compound & symmetry & method & remark & formation energy [eV per atom] \\
\hline
CaO$_4$Sb & P$\bar{1}$ & DFT (PBEsol) & - & -1.94 \\
InSe$_3$Y$_4$ & I4/mmm & MS0 & - & -1.58 \\
Ni$_3$Ti$_2$ & Cmcm & OFR2 & doubtful: it includes the strain energy of another functional's geometry & -0.44 \\
HfMg$_8$Pb$_4$Zr$_3$ & I4/mmm & HSE06 hybrid DFT & - & -0.14 \\
Al$_5$Ru$_6$Ti & Cmmm & DFT (PBEsol) & - & -0.68 \\
barium disulfide (BaS$_2$) & C2/c & rev-vdW-DF2 & doubtful: it includes the strain energy of another functional's geometry & -1.62 \\
HNaSb$_2$Sr$_3$ & Immm & HSE06 hybrid DFT & doubtful: it includes the strain energy of another functional's geometry & -0.98 \\
Mg2TeS & Cm & LAK & - & -1.27 \\